According to RPBE, the MgAg6Zn6 (21-31) surface [R-3] (remark: on (21−31), with the saddle 1.40 eV below the gas) has a dissociative adsorption barrier of gas-phase O2 (RPBE) of 0.00 eV.